At the B1WC level, cubic Ba₄SO₃ [#215] shows a computed lowest direct band-gap energy E_dir of 3.570 eV. According to hybrid DFT (HSE06), tetragonal Cd₂Be₃O₅ [#119] has a computed lowest direct band-gap energy E_dir of 2.822 eV.